Computed values

crystal & space group & system & theory & remark & result \\
\hline
N_C in a stack of (001)-oriented m-HfO2 between (001)-oriented Ti3AlC electrodes & - & electrode site coordinated to 6 Ti, 2.1 Å in from interface 1, density per area 7.5×10¹³ cm⁻² & LAK & one site in one model & Q_Bader(N) -2.09 e \\
the gas-phase dissociative ionization e⁻ + BH2(OMe) → BH(OMe) + H⁺ + 2 e⁻ & - & - & CCSD(T)//ωB97X-D3(BJ) & not checked against measurements & thermodynamic threshold (T = 0 K) 18.04 eV \\
gaseous Bi(NH2)2⁻ & - & singlet, anion of: diamidobismuth & ωB97X-D3(BJ) & - & centre-to-ligand Bi–N distance 2.212 angstrom; N–Bi–N valence angle 100 degrees \\
the gas-phase dissociative electron attachment e⁻ + CHFBrI → CHFI⁻ + Br & - & - & PBE0-D3(BJ)//ωB97X-D3(BJ) & not checked against measurements & thermodynamic threshold (T = 0 K) 1.31 eV \\
C & Fd-3m & Cr interstitial & r2SCAN & a lower state may be missing & unpaired-spin count for q = +2 0.0; unpaired-spin count for q = +1 1; unpaired-spin count for q = 0 0.0; unpaired-spin count for q = -1 1; local magnetic moment on the Cr atom in charge state +1, within its PAW sphere 0.65 Bohr magnetons; local magnetic moment on the Cr atom in charge state -1, within its PAW sphere 0.47 Bohr magnetons \\
Si3 W5 & I4/mcm & exchange of a host Si atom with a neighboring Si vacancy, 3.79 Å hop from Si 4a to Si 8h, jump vector (0.33, -0.17, -0.25) in fractional coordinates & r²SCAN + a wind-force scattering model & this method missed its lab check; its sign is often wrong in transition metals & electron-wind coefficient K = Z*_wind ρ for current along the jump (negative for a push along the electron flow) 94 uOhm cm \\
unsaturated bond on a C atom bonded to three Si atoms, close to the interface of SiO2 on the polar faces of 4H-SiC, model 4 & - & in the 4H-SiC, 1.0 Å away from interface 2 with SiO2, C face (000-1) & HSE06 & one site in one model; one charge is only metastable; this method failed its lab check & optical transition level for charge +1 → 0 above EV of 4H-SiC 0.27 eV; reorganisation energy released in charge state 0 after vertical charge transition from +1 0.47 eV; ΔQ = (Σ mi ΔR_i²)^½ between charge states +1 and 0 1.3 amu^½ Å \\
S + Ag system (two neutral atoms in free space) & - & lowest-lying electronic state obtained & scalar-relativistic r²SCAN & - & energy difference ΔE between the second-lowest and lowest electronic configurations found at a separation of 1.3 Å 0.73 eV; energy difference ΔE between the second-lowest and lowest electronic configurations found at a separation of 1.4 Å 0.85 eV; energy difference ΔE between the second-lowest and lowest electronic configurations found at a separation of 1.5 Å 0.92 eV; energy difference ΔE between the second-lowest and lowest electronic configurations found at a separation of 1.6 Å 0.98 eV \\
In-doped wurtzite AlN with In on 16.7% of cation sites, confined to alternate (0001) planes & - & unstrained Al40In8N48 supercell & LDA & - & ε11^S (static, ⊥ c) 8.75; low-frequency dielectric constant for E ∥ c, clamped cell 9.97 \\
SiBrI(ads) → SiI(ads) + Br(ads) on Si-terminated tetragonal MoSi2(112) & - & - & harmonic transition-state theory on RPBE//rev-vdW-DF2 & the surface itself rearranges & log10 of the reverse reaction rate per site in s⁻¹ at unit coverages and 300 °C 6.4 \\
bare RuAl(110) & - & C atom (in CH3Zn; bonded to 3 H and Zn) of reacted ZnMe2 (split into CH3Zn (on Ru) and CH3 (on Al and Ru)), coverage 1.00 per nm² & r²SCAN ΔSCF on r²SCAN+rVV10 geometries & its lab check passed, but had no case like this; other products may be lower & C 1s XPS peak position on a Fermi-referenced binding-energy scale calibrated with one measured line 282.95 eV \\
amorphous Ta2O5 & - & one N2 molecule, at one cell's bottleneck, in a ring of 5 Ta and 5 O atoms, centred 1.86 Å from the nearest atom of the undisturbed glass, closest contact N to O 2.59 Å, at the transition state & r²SCAN+rVV10 & a learned potential made the glass & overall charge on the molecule by Bader partitioning -0.07 e; guest molecule bond length 1.114 angstrom; maximum host-atom displacement 0.74 angstrom; glass-network distortion energy ΔE_dist 0.49 eV \\
C2H2/γ-TiAl(110) (Al-terminated) & - & - & RPBE//rev-vdW-DF2 & the same calculation in rev-vdW-DF2 missed its lab check & chemisorption or physisorption energy (negative if bound) -1.88 eV; formation energy relative to CH4(g) and H2(g) 2.65 eV \\
perovskite-phase SrTiO3 & - & (001) epilayer on CaRuO3 with no strain relaxation, I4cm structure, pseudocubic coordinates with a ≤ b & LDA & not checked against measurements; omits the quantum motion that keeps real SrTiO3 non-polar & mean polar displacement Δ_Ti along a 0.000 angstrom; mean polar off-centring of titanium along the b axis 0.000 angstrom; c component of the average Ti polar displacement 0.083 angstrom \\
4H-SiC & P6_3mc & Zn atom occupying a Si lattice site, 4H structure, hexagonal Si lattice site, charge-neutral, spin moment 2 μB per defect, 1×10²⁰ defects per cm³ & HSE06 (partly with r²SCAN force constants) + T-matrix and Boltzmann transport & the same calculation in r2SCAN missed its lab check; leaves out scattering by the defect's spin or reorientation; rough, as its electronic state depends on the k-points & average defect scattering rate of 2 THz phonons from the force-constant difference alone 0.48 ns⁻¹; average defect scattering rate of 3 THz phonons from the force-constant difference alone 2.7 ns⁻¹; average defect scattering rate of 4 THz phonons from the force-constant difference alone 10 ns⁻¹; average defect scattering rate of 6 THz phonons from the force-constant difference alone 120 ns⁻¹; average defect scattering rate of 8 THz phonons from the force-constant difference alone 140 ns⁻¹; average defect scattering rate of 12 THz phonons from the force-constant difference alone 130 ns⁻¹ \\
the gas-phase dissociation TaCl2Br3⁻ → TaClBr3 + Cl⁻ & - & - & ωB97M-V//ωB97X-D3(BJ) & not checked against measurements & energy change on dissociation at 0 K 2.73 eV \\
GaN (wurtzite), Ca content 4.17% and Zr content 4.17% of cation sites & - & zero stress, single Ga44Ca2Zr2N48 SQS, homogeneous polarization switching via the nonpolar h-BN-like phase & HSE06 on r²SCAN+rVV10 geometries & - & calculated E_gap (at the transition state) 2.6 eV \\
Si3N4 on the polar faces of Al0.25Ga0.75N & - & N atom (bonded to 1 H at 1.04 Å, 2 Si at 1.78 to 1.89 Å and 1 Ga at 2.19 Å; 3.2 Å from the defect's centre; 1.5 Å into the amorphous Si3N4 from the interface at the metal face (0001) of Al0.25Ga0.75N) at interstitial H (charge +1; 1.5 Å into the amorphous Si3N4 from the interface at the metal face (0001) of Al0.25Ga0.75N) in a stack & HSE06 & one small model of the interface & q_IAO(N) in the ground state -0.91 e \\
Co(0001) (clean surface) & - & reaction [C2H5O]* + Hf(NMe2)4 → NMe2* + [C2H5O]Hf(NMe2)3 (Hf(NMe2)4 = tetrakis(dimethylamido)hafnium) at a full inhibitor layer of ethanol (bound by EtOH → C2H5O* + ½ H2; 5.4 per nm²), cell footprint 1.47 nm² & rev-vdW-DF2//r²SCAN+rVV10 & not checked against measurements & ΔE_rxn (separated reactants → adsorbed products) -0.01 eV \\
silicon dangling bond with two O back-bonds and one Si back-bond near the SiO2/Si(001) interface (model no. 2) & - & 0.9 Å into the amorphous SiO2 from interface 1, total charge 0, reaction: Si• + H2 → Si-H + H & HISS & one path at one site in one model; an end point may not be fully relaxed; the same calculation in HSE06 missed its lab check & Ea (forward) 0.81 eV; backward barrier 0.09 eV; energy change of the reaction (products minus reactants) 0.73 eV \\
porous OSG (SiCOH) with CH3/Si = 2/3 (Si27C18O45H54 cell) & - & reaction Si-CH3 + H2 → Si-H + CH4 of one molecule with one Si-CH3 bond, a single typical 1.84 Å bond between the attacked Si (bound to 3 O, 1 C) and the leaving C (bound to 3 H, 1 Si, angles to the bond 111°, 111°, 111°) & r²SCAN+rVV10 & barely checked against measurements; the glass is a bond-switching model; other bonds change too; probably about 0.2 eV too low, to judge by coupled cluster on molecules & transition-state energy relative to the gas-phase molecule and pristine glass 3.01 eV; barrier to reaction from the molecule's energetically most favourable state beside the bond 3.08 eV \\
zinc-blende GaP & F-43m & vacancy of P, charge -2, spin 1/2, about C2 symmetry, nucleus: Ga with 4 P at 2.37 to 2.39 Å, 4.26 Å from the atom with the most spin, mean of 2 alike & PBEsol on HSE06 geometries & this charge is never the stable one; the isotropic part lacks core polarization & Fermi contact term for ⁶⁹Ga 184 MHz; ⁶⁹Ga anisotropic hyperfine parameter b (A∥ = a + 2b) 5.16 MHz \\
Sc + Zr system (two neutral atoms in free space) & - & lowest-lying electronic state obtained & scalar-relativistic r²SCAN & - & energy difference ΔE between the second-lowest and lowest electronic configurations found at a separation of 0.25 Å 0.63 eV; energy difference ΔE between the second-lowest and lowest electronic configurations found at a separation of 0.3 Å 0.63 eV; energy difference ΔE between the second-lowest and lowest electronic configurations found at a separation of 0.35 Å 0.19 eV; energy difference ΔE between the second-lowest and lowest electronic configurations found at a separation of 0.45 Å 0.75 eV; energy difference ΔE between the second-lowest and lowest electronic configurations found at a separation of 0.5 Å 0.35 eV; energy difference ΔE between the second-lowest and lowest electronic configurations found at a separation of 0.8 Å 0.68 eV \\
amorphous HfO2 with 6.7 OH per nm² & - & reaction O-H* + SiPh(OMe)3 → O-SiPh(OMe)2* + MeOH (SiPh(OMe)3 = trimethoxy(phenyl)silane), 1.19 nm² cell & r²SCAN+rVV10 & this method missed its lab check on barriers; includes a surface proton's move; one patch of a glass that a learned potential made; the saddle covers only part of the step & reaction barrier from the adsorbed state 0.76 eV \\
gas-phase dissociative electron attachment e⁻ + TiCl2(OMe)2 → TiCl(OMe)2⁻ + Cl & - & - & B2GP-PLYP-D3(BJ)//ωB97X-D3(BJ) & not checked against measurements; a ground state's spin is unsure & thermodynamic threshold (T = 0 K) 3.80 eV \\
Al2O3/In0.5Ga0.5As(001) with the substrate ending in a cation plane & - & Al atom (bonded to 4 O at 1.79 to 1.84 Å; 2.2 Å from the defect's centre; 4.6 Å into the amorphous Al2O3 from the interface) at an O vacancy (charge +2; 4.5 Å into the amorphous Al2O3 from the interface) in a stack & PBEsol ΔSCF on HSE06 geometries & atoms' shifts narrowly missed their lab check; one small model of the interface; the alloy is an ordered stand-in; a final state kept from drawing electrons into an empty level; the frozen core made Al's shifts 12% off in test molecules & EB − ⟨EB⟩ for Al 2p (average taken inside the amorphous Al2O3 without the defect) 1.36 eV; initial-state (IS) core-level shift ΔEIS of Al 2p, with the mean binding energy inside the defect-free amorphous Al2O3 taken as zero 1.38 eV; Al 2p final-state shift, referenced to the mean peak position in the interior of the pristine amorphous Al2O3 -0.02 eV \\
12.5 cat.% La + 6.25 cat.% Ce co-doped tetragonal Hf0.5Zr0.5O2 (P42/nmc) with compensating O vacancies on 3.12% of O sites & - & zero external stress, random alloy modelled by one Hf13Zr13La4Ce2O62 SQS & PBEsol & not checked against measurements; the tetragonal cell is distorted, and is tetragonal only on average & min(apc, bpc, cpc) 5.165 angstrom; median of the three pseudocubic lattice parameters 5.171 angstrom; longest edge of the pseudocubic cell 5.205 angstrom \\
an adlayer of CH3O on Si-terminated IrSi(011) (axes b < a < c) & - & 1.57 nm² cell & rev-vdW-DF2 & the surface itself rearranges; may be far too high, as forms that rebuild the surface were set aside & eΦ at an adsorbate coverage of 12.7 per nm² 3.02 eV; adsorbate Bader charge, averaged over the adlayer, at 12.7 adsorbates/nm² -0.76 e \\
perovskite SrTiO3 with 3 Ba for Sr in 4 formula units & - & lowest arrangement found, (001) film at +3% biaxial strain, space group Pmm2, pseudocubic axes a ≤ b & PBEsol & the same calculation in PBEsol on the r2SCAN+rVV10 structure missed its lab check; for one orientation of the dopants & ion-clamped dielectric constant in the a direction 5.40; ε∞ (E ∥ b) 5.40; ε∞ along c 6.01 \\
(2×2)-O/Ru(0001) (0.25 ML, hcp hollow) & - & surface Ru atom (bonded to O and 9 Ru, and to Cl of the adsorbate; 1.1 Å below the adsorbate-free surface's top heavy atom; one of 2 alike) beside reacted SOCl2 (split into OS (on Ru) and 2 × Cl (on Ru)), adsorbed at a surface density of 0.99 × 10¹⁴ per cm² & r²SCAN+rVV10 & other products may be lower & ruthenium–oxygen bond length 2.04 angstrom; min. Ru-Ru bond distance 2.58 angstrom; maximum bond distance r_max(Ru–Ru) 2.86 angstrom; d(Ru–Cl_ads) 2.50 angstrom \\
Si & - & Cl at a substitutional site, charge +2, spin 1/2, about C2v symmetry, nucleus: Si with 3 Si at 2.31 to 2.32 Å, with the most spin, mean of 2 alike & PBEsol on HSE06 geometries & another electronic state than HSE06's; the isotropic part lacks core polarization & isotropic part of the ²⁹Si hyperfine tensor -6.46 MHz; anisotropic ²⁹Si hyperfine constant b (A∥ = a + 2b) -3.35 MHz \\
a-In-Ga-Zn-O (In:Ga:Zn = 1:3:6) containing an O_i defect & - & at a site where it rests at charge 0 as a peroxide ion, with O bonded to Zn at 1.97 Å, In at 2.19 Å, and O bonded to Ga at 1.86 Å, Zn at 2.13 Å, Zn at 2.23 Å & DD-PBE0 & a learned potential made the glass; not checked against measurements, and a related check on crystals missed; a single hole may be bound too weakly; one site in one model; a lower form of another sort isn't counted & (0/-1) charge transition level below the CBM 1.16 eV; (-1/-2) charge transition level below the CBM 2.25 eV; (0/-1) charge transition level above the VBM 2.54 eV; (-1/-2) charge transition level above the VBM 1.45 eV \\